crystal & symmetry & system & theory & on-site force constant of Si (softest direction) [eV/Å²] & on-site force constant of Si (intermediate direction) [eV/Å²] & on-site force constant of Si (stiffest direction) [eV/Å²] \\
\hline
bixbyite In2O3 & #206 & interstitial Si atom, charge state +4 & PBEsol & 39.2 & 43.3 & 46.0 \\